formula & case & functional & remark & NQCC C_Q for ¹⁷O [MHz] \\
\hline
amorphous In-Ga oxide (In:Ga = 2:1) & O atom (bonded to 4 In at 2.12 to 2.33 Å), defect-free, quenched sample 1 & LAK on r2SCAN geometries & such values missed their lab check; a learned potential made the glass; the sign means little, as η is near 1 & 1.44 \\